Calculated properties

Bi5 Cl12 Ga3 (space group R-3c) by r2SCAN+rVV10 → mean Bader charge (Bi) 0.48 e, mean Bader charge (Ga) 1.65 e, mean Bader charge (Cl) -0.61 e
Gd1 N5 Si3 (space group P2_12_12_1) by DFT-r2SCAN → mean Bader charge (Gd) 2.08 e, mean Bader charge (Si) 3.19 e, mean Bader charge (N) -2.33 e
Al2 Co15 Y2 (space group R-3m) by DFT-r2SCAN → mean Bader charge (Y) 1.68 e, mean Bader charge (Co) -0.43 e, mean Bader charge (Al) 1.57 e
Mg1 Pd1 Rh1 Zn1 (space group F-43m) by DFT-r2SCAN → mean Bader charge (Mg) 1.60 e, mean Bader charge (Rh) -1.00 e, mean Bader charge (Pd) -0.91 e, mean Bader charge (Zn) 0.32 e
C12H12Br2CuN2O3 (space group P-1) by r2SCAN+rVV10 → mean Bader charge (N) -1.33 e, mean Bader charge (H) 0.17 e, mean Bader charge (Cu) 1.12 e, mean Bader charge (C) 0.26 e, mean Bader charge (O) -1.20 e, mean Bader charge (Br) -0.02 e
Cl2 F2 Na1 Ti1 (space group C2/c) by r2SCAN+U → mean Bader charge (Na) 0.91 e, mean Bader charge (Ti) 2.06 e, mean Bader charge (Cl) -0.72 e, mean Bader charge (F) -0.77 e
Rh1 Zn1 Zr2 (space group P4/mmm) by DFT-r2SCAN → mean Bader charge (Zr) 1.38 e, mean Bader charge (Rh) -1.70 e, mean Bader charge (Zn) -1.05 e
Ag2 Au4 Mg3 (space group C2/c) by DFT-r2SCAN → mean Bader charge (Mg) 1.61 e, mean Bader charge (Ag) -0.43 e, mean Bader charge (Au) -1.00 e
F7 Fe4 O1 (space group P2_1) by r2SCAN+U → mean Bader charge (Fe) 1.70 e, mean Bader charge (O) -1.21 e, mean Bader charge (F) -0.80 e
Hf1 Mn4 Nb1 (space group P-3m1) by DFT-r2SCAN → mean Bader charge (Hf) 1.20 e, mean Bader charge (Nb) 0.54 e, mean Bader charge (Mn) -0.44 e
As2 O6 Rh1 (space group C2/m) by DFT-r2SCAN → mean Bader charge (Rh) 1.24 e, mean Bader charge (As) 2.85 e, mean Bader charge (O) -1.16 e
Nb2FeP (space group P21/m) by DFT-r2SCAN → mean Bader charge (Nb) 1.08 e, mean Bader charge (Fe) -0.70 e, mean Bader charge (P) -1.46 e